DFT-r2SCAN gives the (110) cubic BaPt4Ge12 surface (No. 204) (outermost layer a half-occupied layer of Ge, subsurface 2 Ge) a work function of 4.5 eV.